Within RPBE, CsCNSe (space group Pnma) (remark: doubtful: it includes the strain energy of another functional's geometry) is found to have a formation energy of -0.34 eV/atom.
WSTe (space group R3m) was studied in PBE+D3(BJ), where its electron effective mass equals 0.44 m_e.
WHfCGe (space group R3m) was studied in MACE-MPA-0 (machine-learned potential), where its elastic constant C44 equals 45.81 GPa, its Poisson's ratio (Hill average) equals 0.329, its longitudinal speed of sound in a polycrystal equals 4.393 km/s, its transverse speed of sound in a polycrystal equals 2.218 km/s and its elastic Debye temperature equals 303.2 K.
TiSiC2 (space group P3m1) was studied in PET-OMat-S+D3(BJ) (machine-learned potential), where its lowest optical phonon at the zone centre (negative if imaginary) equals 52.13 cm⁻¹.